Calculated properties

crystal & symmetry & theory & mean electron mass [electron masses] \\
\hline
LuAgMo2O8 & P-3m1 & AM05 & 2.02 \\